First-principles data

crystal, symmetry, case, theory, remark, magnetic moment per atom [μB/atom]
CoTiGe, No. 194, lattice fixed to that of MnCoGe, r2SCAN, -, 0.3
Sn₂VTiO₈, No. 71, -, HSE03, -, 0.1
ZrVS₃Te, No. 156, -, LDA, -, 0.2
Co₃Ru, No. 166, -, PBEsol, -, 1.0
Ni₉FeMn₂, No. 164, -, PBEsol+SOC, -, 1.2
CrWMo2Pt8, I4/mmm, -, r2SCAN, -, 0.1
L10 PdNi, -, -, r2SCAN+rVV10, -, 0.6
sodium manganese trichloride, No. 148, -, r2SCAN, -, 1.0
Zr2VWCo2Si4, C222, -, r2SCAN+rVV10, -, 0.5
Ca3EuSn8, P-3m1, -, PBEsol+SOC, -, 0.6
NiLaO₂, No. 123, -, r2SCAN, doubtful, 0.2
MnAgO₂, No. 12, -1% biaxial strain parallel to (100), mBEEF, not the ground state, 1.0
VClBr₃, No. 31, under 4 GPa, rVV10, -, 0.2
MgNiRuZr, No. 216, lattice fixed to that of ZrRuNiIn, r2SCAN, -, 0.0
B2 PdMn, -, +2.4% biaxial strain parallel to (001), HSE06, not the ground state, 2.4
NbTiMg₂O₆, No. 146, -, HSE06, -, 0.1